DFT results

## Ca2O6ScTa (Fm-3m)
BEEF-vdW results
remark: without LO-TO splitting
highest phonon wavenumber at q = 0 (without LO–TO splitting): 877 1/cm

## B2La2N2PdRh (P-4m2)
PBEsol results
remark: without LO-TO splitting
highest phonon wavenumber at q = 0 (without LO–TO splitting): 1004 1/cm